Computed values

Crystal & Symmetry & Method & Result \\
\hline
Ti2Cu4Zn & Immm & DFT (r2SCAN) & nearest-neighbour Cu–Cu distance 2.48 Å; nearest-neighbour Ti–Ti distance 2.55 Å; nearest-neighbour Zn–Zn distance 2.55 Å \\
Au1 Cl4 Li1 & C2/c, no. 15 & DFT (r2SCAN) & Au–Cl nearest-neighbor distance 2.31 Å; Li–Cl nearest-neighbor distance 2.47 Å \\
B4 Cr1 Ta1 & P6/mmm, no. 191 & DFT (r2SCAN) & nearest-neighbour B–B distance 1.76 Å; Cr–B nearest-neighbor distance 2.33 Å; Ta–B nearest-neighbor distance 2.43 Å \\
Ga1 In3 Mg12 & P4/mmm, no. 123 & DFT (r2SCAN) & Mg–Ga nearest-neighbor distance 3.05 Å; nearest-neighbour Mg–Mg distance 3.05 Å; Mg–In nearest-neighbor distance 3.13 Å \\
Ca12 Pt1 Zn6 & Im$\bar{3}$, no. 204 & DFT (r2SCAN) & nearest-neighbour Zn–Zn distance 2.53 Å; Ca–Zn nearest-neighbor distance 2.98 Å; Ca–Pt nearest-neighbor distance 3.50 Å \\
Cs1 I6 Na1 Sn2 & R3, no. 146 & r2SCAN+rVV10 & Sn–I nearest-neighbor distance 3.04 Å; Na–I nearest-neighbor distance 3.28 Å; Cs–I nearest-neighbor distance 3.72 Å \\
Ca1 Si2 Zn1 & Cmcm, no. 63 & DFT (r2SCAN) & nearest-neighbour Si–Si distance 2.35 Å; Zn–Si nearest-neighbor distance 2.37 Å; Ca–Si nearest-neighbor distance 3.18 Å \\
Au2 Ge1 Te2 & P2$_1$/c, no. 14 & r2SCAN+rVV10 & Au–Ge nearest-neighbor distance 2.56 Å; Au–Te nearest-neighbor distance 2.63 Å \\
Br2 Er1 Gd1 O2 & P4mm, no. 99 & r2SCAN+rVV10 & Er–O nearest-neighbor distance 2.20 Å; Gd–O nearest-neighbor distance 2.25 Å; Gd–Br nearest-neighbor distance 3.15 Å; Er–Br nearest-neighbor distance 3.16 Å \\
C8H5F & P21/c & r2SCAN+rVV10 & C–H nearest-neighbor distance 1.07 Å; nearest-neighbour C–C distance 1.21 Å; C–F nearest-neighbor distance 1.35 Å \\
skutterudite RhSb$_3$ & - & DFT (r2SCAN) & Rh–Sb nearest-neighbor distance 2.63 Å \\
In3 Rh1 Sn2 Y3 & P$\bar{6}$2m, no. 189 & DFT (r2SCAN) & Rh–In nearest-neighbor distance 2.82 Å; In–Sn nearest-neighbor distance 2.95 Å; Y–Rh nearest-neighbor distance 2.95 Å \\